Simulation summary

GGA-PBEsol predicts that the band of the antisymmetric deformation of CH3 bonded to Si (6 modes per cell) at the reacting site before the step O-SiMe3* + Sn(NMe2)4 → O-Sn(NMe2)3* + SiMe3(NMe2) (earlier: SiMe3(NMe2) binds at O-H and loses NMe2 as HNMe2) on hydroxylated (101) face of α-cristobalite SiO2 with 4.9 OH nm⁻² present as single silanols (1.6 nm² cell) (remark: such values missed their lab check in r2SCAN+rVV10) has an intensity-weighted ⟨ν̃_harm⟩ of 1389 1/cm.
rev-vdW-DF2 predicts that the band of the bend of OH bonded to two Hf (the 4th highest in wavenumber of 4 such; one mode per cell) at the reacting site after the step O-H* + SiCl4 → O-SiCl3* + HCl on hydroxylated monoclinic HfO2(-111), with 2.3 terminal OH and 2.3 bridging OH per nm² (1.3 nm² cell) (remark: such values missed their lab check in r2SCAN+rVV10; the product may have lower forms) has a harmonic vibrational frequency of 750 1/cm.
r2SCAN+rVV10 gives the band of the Si-H stretch of SiH bonded to three Si (2 modes per cell) beside the reacting site before the step AsH3(g) → AsH2* + H* (at two bonded surface atoms (bare Si and bare Si)) on (110)-oriented silicon with hydrogen surface termination outside the reaction site (1.3 nm² cell) an intensity-weighted ⟨ν̃_harm⟩ of 2141 1/cm, a Morse-corrected vibrational frequency of 2060 1/cm and a harmonic wavenumber after deuteration (H → D) of 1539 1/cm.
r2SCAN+rVV10 predicts that the band of the antisymmetric deformation of CH3 bonded to Si (6 modes per cell) at the reacting site after the step SiMe3(NMe2) → SiMe3* + NMe2* on bare hexagonal La2O3(0001) (1.2 nm² cell) (remark: such values missed their lab check in r2SCAN+rVV10; the product may have lower forms) has an intensity-weighted ⟨ν̃_harm⟩ of 1450 1/cm and a harmonic wavenumber after deuteration (H → D) of 1047 1/cm.
r2SCAN+rVV10 predicts that the band of the symmetric Si-C stretch of CH3 bonded to Si (one mode per cell) at the reacting site before the step O-SiMe3* + AlMe3 → O-AlMe2* + SiMe4 (earlier: SiMe3(NMe2) binds at O-H and loses NMe2 as HNMe2) on hydroxylated (0001) surface of α-Al2O3 at a bridging OH coverage of 15.3 nm⁻² (1.4 nm² cell) (remark: such values missed their lab check in r2SCAN+rVV10) has a harmonic vibrational frequency of 639 1/cm.
RPBE at r2SCAN's lattice predicts that the Sc_Si–C_i pair in 4H-silicon carbide (P63mc, no. 186) (4H polytype, charge 0, Cs symmetry, local vibrational mode: the only one, mainly a stretch of C-C) has a harmonic frequency of 1612 1/cm.
HSE06 at r2SCAN's lattice predicts that the Fe_Ga–Be_i pair in wurtzite gallium nitride (P63mc, no. 186) (charge +2, Cs symmetry, local vibrational mode: the 3rd highest of 5, in a phonon gap) (remark: its lab check passed, but had no case like this) has a harmonic frequency of 482 1/cm.
r2SCAN+rVV10 predicts that a gain peak (mostly the C-C stretch of CH bonded to two C and Ru) in the infrared difference spectrum (after less before, reacting groups only, field normal to the surface, 20 cm-1 line width) of the step RuCp2 → Ru(C5H5)* + C5H5* on bare Rh(111) (1.0 nm² cell) (remark: such values missed their lab check in r2SCAN+rVV10; the product may have lower forms) has a harmonic vibrational frequency of 1126 1/cm.
r²SCAN gives P on Si's site next to interstitial O in beta-Si3N4 (P63/m) (charge 0, Cs symmetry, local vibrational mode: the highest of 3, mainly a stretch of P-O) a harmonic frequency of 1194 1/cm and a ¹⁸O-labelled mode wavenumber in the harmonic approximation (label replacing the ¹⁶O of the defect) of 1155 1/cm.
r2SCAN+rVV10 predicts that the band of the bend of CH bonded to two C and Cu (the 7th highest in wavenumber of 8 such; 2 modes per cell) at the reacting site after the step RuCp2 → Ru(C5H5)* + C5H5* on pristine Cu(111) (0.9 nm² cell) (remark: such values missed their lab check in r2SCAN+rVV10; the product may have lower forms) has an intensity-weighted ⟨ν̃_harm⟩ of 741 1/cm and a harmonic wavenumber after deuteration (H → D) of 534 1/cm.
rev-vdW-DF2 predicts that the band of the symmetric C-H stretch of CH3 bonded to C (2 modes per cell) at the reacting site after the step Ru(dmbd)(CO)3 → Ru(dmbd)(CO)2* + CO* (dmbd = 2,3-dimethylbutadiene) on pristine Mo(110) (1.1 nm² cell) (remark: such values missed their lab check in r2SCAN+rVV10; the product may have lower forms) has an intensity-weighted ⟨ν̃_harm⟩ of 2928 1/cm.
HSE06 at r2SCAN's lattice predicts that the C_Si–H_i pair in zinc blende GeSi (an ordered alloy, charge 0, C3v symmetry, local vibrational mode: the 2nd highest of 4, a bend or wag of H across its bond to C, 2-fold degenerate) has a harmonic frequency calculated in the 64-atom host supercell with one k-point of 947 1/cm.
HSE06 at r2SCAN's lattice predicts that C on P's site next to Se on P's site in zinc-blende InP (F-43m) (charge 0, Cs symmetry, local vibrational mode: the 2nd highest of 3) has a harmonic frequency calculated in the 64-atom host supercell with one k-point of 546 1/cm.
PBEsol at r2SCAN's lattice predicts that Mg on Al's site next to N on O's site in rhombohedral LaAlO3 (R-3c) (charge +2, C1 symmetry, local vibrational mode: the highest of 2 found about its light atoms) (remark: its lab check passed, but had no case like this) has a harmonic frequency of 895 1/cm.
r2SCAN+rVV10 predicts that the band of the O-H stretch of hydrogen-bonded OH bonded to Ga and In (one mode per cell) at the reacting site before the step O-H* + AlMe3 → O-AlMe2* + CH4 on a-InGaZnO4 with 6.9 surface OH sites per nm² (1.2 nm² cell) (remark: such values missed their lab check in r2SCAN+rVV10; one small patch, and a learned potential made the glass) has a harmonic vibrational frequency of 3369 1/cm and a harmonic wavenumber after deuteration (H → D) of 2458 1/cm.
r2SCAN+rVV10 predicts that the band of the Al-Mo stretch of Mo bonded to four Al, two Cl and O (mixed with the motion of the slab's own bonds; one mode per cell) at the reacting site after the step MoO2Cl2 → MoOCl2* + O* on pristine Al(111) (1.1 nm² cell) (remark: such values missed their lab check in r2SCAN+rVV10; the product may have lower forms; less sure, as it couples to atoms that were held) has a harmonic vibrational frequency of 312 1/cm.
r2SCAN+rVV10 predicts that a gain peak (mostly the rock of CH3 bonded to N; the lower in wavenumber of 2 such) in the infrared difference spectrum (after less before, reacting groups only, field normal to the surface, 20 cm-1 line width) of the step Hf(NMe2)4 → Hf(NMe2)3* + NMe2* on bare Ge(100), with buckled dimers (p(2×2)) (1.3 nm² cell) (remark: the product may have lower forms) has a harmonic vibrational frequency of 1075 1/cm.
HSE06 at r2SCAN's lattice gives the B_Al–Zr_Al pair in wurtzite aluminum nitride (charge +1, C1 symmetry, local vibrational mode: the 2nd highest of 3 found about its light atoms, mostly of atoms other than the defect's B, in a phonon gap) (remark: its lab check passed, but had no case like this; the structure may be metastable in r2SCAN; the defect has a further local mode, which wasn't calculated) a harmonic frequency of 602 1/cm.
rev-vdW-DF2 predicts that the band of the twist of NH2 bonded to two Ir (the higher in wavenumber of 2 such; one mode per cell) at the reacting site after the step N2H4 → NH2* + NH2* (N2H4 dissociates at its N-N bond) on pristine Ir(111) (1.0 nm² cell) (remark: such values missed their lab check in r2SCAN+rVV10; the product may have lower forms) has a harmonic vibrational frequency of 793 1/cm.
RPBE at r2SCAN's lattice gives Li on Ga's site next to N on O's site in beta-Ga2O3 (C2/m) (charge +2, at a 3-fold site of O and a 4-fold site of Ga, C1 symmetry, local vibrational mode: the 2nd highest of 3, an asymmetric O-N-O stretch) (remark: its lab check passed, but had no case like this) a harmonic frequency calculated in the 80-atom host supercell with one k-point of 943 1/cm.
PBEsol at r2SCAN's lattice predicts that Si on Hf's site next to Sr on Hf's site in HfZrO4 (Pc) (polar orthorhombic phase, Hf and Zr in alternate (001) planes, charge -2, C1 symmetry, local vibrational mode: the 2nd highest of 3) (remark: its lab check passed, but had no case like this) has a harmonic frequency of 806 1/cm.
r2SCAN+rVV10 predicts that a gain peak (mostly the antisymmetric deformation of CH3 bonded to C; the lower in wavenumber of 2 such) in the infrared difference spectrum (after less before, reacting groups only, field normal to the surface, 20 cm-1 line width) of the step SiH3(NiPr2) → SiH3* + NiPr2* on pristine Ru(0001) (1.0 nm² cell) (remark: such values missed their lab check in r2SCAN+rVV10; the product may have lower forms) has a harmonic vibrational frequency of 1423 1/cm.